Calculated properties

r²SCAN predicts that an ordered alloy formed by replacing 1 out of every 8 Si atoms with Sn in Si (Fd$\bar{3}$m, no. 227) (neutral Si$_{7}$Sn supercell, space group P$\bar{4}$3m, (111)[11$\bar{2}$] shear, all other stress components relaxed) has a distance between the Si-Sn neighbours that the load stretches most (at 17.5% shear strain) of 2.556 Å, a distance between the Si-Sn neighbours that the load stretches most (at 21% shear strain) of 2.568 Å, a distance between the Si-Sn neighbours that the load stretches most (at 24.5% shear strain) of 2.580 Å, a distance between the Si-Sn neighbours that the load stretches most (at 28% shear strain) of 2.593 Å, a distance between the Si-Sn neighbours that the load stretches most (at 31.5% shear strain) of 2.606 Å and a distance between the Si-Sn neighbours that the load stretches most (at 35% shear strain) of 2.621 Å.